Computed values

| Compound | Symmetry | System | Functional | Remark | Result |
|---|---|---|---|---|---|
| Sr<sub>3</sub>Ti<sub>2</sub>SnO<sub>9</sub> | P4/mmm, No. 123 | N incorporated on the O sublattice (site 1 of 4), on 1 of 18 sublattice sites | r²SCAN | - | net spin moment of the cell 1 μB; largest spin moment on one atom 0.507 μB |
| NaZnP | P4/nmm | Li substituting for Zn, under +3% of biaxial strain in the (001) plane, 1 in 8 | PBE+D4 | - | calculated widest gap near the Fermi level 0.878 eV; calculated gap between filled and empty levels 0.000 eV |
| Ti3C2Ge | P63/mmc | B substituting for C, 25% B | GGA-PBE | doubtful: the average over energy may be far from the value at the Fermi level itself, and can even change the other way | density of states within about 0.4 eV of the Fermi level 0.378 states/eV per atom |
| Ga<sub>6</sub>Se<sub>5</sub>S | - | As incorporated on the Se sublattice (site 5 of 5) in a sheet, on 1 of 15 sublattice sites | HSE06@PBE | doubtful | electron affinity 5.25 eV |